Computed values

Within r2SCAN+rVV10, the trigonal La2O3(0001)/β-Mo2N(101) interface (remark: this method missed its lab check) is found to have a static permittivity of the film along the normal of 25.2.
Within dielectric-dependent PBE0, amorphous Y0.8Ga0.2O1.5 on monolayer MoS2 (remark: a learned potential made the glass; this method failed its lab check) is found to have a computed insulator gap of 5.534 eV.
Within r2SCAN+rVV10 with HSE06 band edges, the cubic AlAs(100)/tetragonal Rb2HgO2(001) heterojunction is found to have a valence offset (film less substrate) of 2.94 eV and a conduction offset (film less substrate) of 1.52 eV.
crystalline TaN on amorphous HfO2 with 4.5 O/nm² between them was studied in r2SCAN with HSE06 band edges (remark: a learned potential made the glass; doubtful), where its hole barrier equals 2.384 eV.
I4/mcm Ba3SiO5(110) on Pbcn CaNb2O6(100) was studied in r2SCAN+rVV10 with HSE06 band edges, where its valence offset (film less substrate) equals 1.13 eV and its conduction offset (film less substrate) equals 0.78 eV.
the W3Ti–amorphous ZrO2 interface was studied in r2SCAN meta-GGA (remark: a learned potential made the glass; this method failed a lab check: effective work function on HfO₂), where its effective work function equals 3.851 eV.
La(001) on Mo2C(101) (ζ-Fe2N structure) was studied in r2SCAN+rVV10, where its spacing equals 2.01 Å.
Pbam Ti9Se2(010) on Fm-3m GeTe(100) was studied in r2SCAN+rVV10 with HSE06 band edges (remark: this method failed a lab check: a barrier's change between two metals on one substrate), where its electron barrier equals 0.19 eV and its hole barrier equals 0.09 eV.
Within r2SCAN+rVV10 with HSE06 band edges, the hexagonal ZnO(10-10)/orthorhombic ZnGeN2(100) heterojunction is found to have a valence offset (film less substrate) of -0.83 eV and a conduction offset (film less substrate) of -1.57 eV.
the cubic Lu2O3(110)/cubic In2O3(110) interface was studied in r2SCAN+rVV10, where its work of separation equals 3.24 J/m², its shortest distance across equals 2.15 Å and its interface dipole equals -1.23 eV.
the PuBr3-type DyCl3(001)/orthorhombic BaTiO3(100) interface was studied in r2SCAN+rVV10, where its work of separation equals 0.28 J/m², its shortest distance across equals 2.81 Å and its interface dipole equals -0.45 eV.
Within dielectric-dependent PBE0, amorphous Tm0.8Y0.2O1.5 deposited on single-layer WS2 (remark: a learned potential made the glass; this method failed its lab check; 4f levels left out) is found to have a computed insulator gap of 5.699 eV.